r²SCAN+rVV10 predicts that orthorhombic KFeTeO$_{6}$ (No. 74) has a maximum local magnetic moment of 2.23 Bohr magnetons, a magnetic polarization J of 0.00 T and an E(lowest non-FM order) − E(FM) of -3 meV per magnetic atom.
r2SCAN meta-GGA gives orthorhombic WFeC (No. 62) a maximum local magnetic moment of 2.33 Bohr magnetons, a magnetic polarization J of 0.00 T, a Fermi-level spin polarization magnitude of 0.0 % and an E(lowest non-FM order) − E(FM) of 0.0 meV per magnetic atom.
r²SCAN+rVV10 predicts that orthorhombic Cs$_{3}$MnBr$_{5}$ (No. 63) has a maximum local magnetic moment of 4.39 Bohr magnetons, a magnetic polarization J of 0.00 T and an E(lowest non-FM order) − E(FM) of -47 meV per magnetic atom.
r2SCAN meta-GGA gives cubic TiFe$_{2}$Ir (No. 216) a maximum local magnetic moment of 3.14 Bohr magnetons, a magnetic polarization J of 1.09 T, a Fermi-level spin polarization magnitude of 3 % and an E(lowest non-FM order) − E(FM) of 131 meV per magnetic atom.